Calculated properties

* SrAuZn₃ (I4mm, No. 107): GGA-PBEsol bulk modulus B 66 GPa
* SrMgZnGa₂ (I-4m2, No. 119): optB88-vdW bulk modulus B 49 GPa